DFT results

HSE06 hybrid DFT gives titanium orthosilicate (TiSiO₄) (P321) a calculated widest DOS gap near the Fermi level EF of 5.359 eV and a calculated highest occupied to lowest unoccupied eigenvalue gap of 5.359 eV.